When intermetallic WBe$_{2}$ (Fd$\bar{3}$m, No. 227) is calculated with DFT (r2SCAN), the volume is 10.4 Å³ per atom.